First-principles data

| Formula | Symmetry | Functional | Energy of formation [eV per atom] | experimental value |
|---|---|---|---|---|
| Mn2OsO6 | No. 5 | DFT-r2SCAN | -1.64 | - |
| 1212-type TlBa2YCu2O7 | - | DFT-r2SCAN | -2.06 | - |
| MnPtAl | P63/mmc | DFT-PBE | -0.62 | - |
| VCrRh6 | No. 59 | DFT-r2SCAN | -0.28 | - |
| Na2TiTeO6 | P21/c | r2SCANh | -2.12 | - |
| LiFe4VO8 | No. 12 | r2SCAN+U | -1.93 | - |
| YHg3 | P63/mmc | DFT-PBE | -0.38 | - |
| FeS | P321 | DFT-HSE06 | -0.78 | FeS (troilite, P-62c): formation enthalpy = -100 kJ/mol (298.15 K) |
| HgCdTe2 | No. 19 | r2SCAN+rVV10 | -0.30 | - |
| KFe(CO3)2 | R-3 | DFT-r2SCAN | -1.67 | - |
| MnCl3 | R-3 | DFT-HSE06 | -1.07 | - |
| Gd2NHCl2 | No. 115 | DFT-PBE | -1.74 | - |
| OsAl2 | I4/mmm | r2SCAN+rVV10 | -0.61 | - |
| YPt2Al | No. 62 | DFT-r2SCAN | -1.22 | - |
| LuFe4Hf3O12 | No. 11 | r2SCAN+U | -2.83 | - |
| NaInS | P4/nmm | DFT-r2SCAN | -0.70 | - |
| Na3LaZnS4 | No. 160 | r2SCAN+rVV10 | -1.53 | - |
| HfRhAl | No. 62 | DFT-r2SCAN | -0.91 | - |
| NaRuWO6 | No. 4 | r2SCAN+U | -1.78 | - |
| Cu3NbS4 | P-42m | DFT-PBE | -0.52 | - |
| UB | Cmcm | DFT-PBE | -0.23 | - |
| SrLuCuS3 | No. 63 | DFT-PBE | -1.67 | - |
| Li4Y3Si4 | No. 71 | DFT-PBE | -0.58 | - |
| TaNb2Os4Ir | No. 38 | DFT-r2SCAN | -0.29 | - |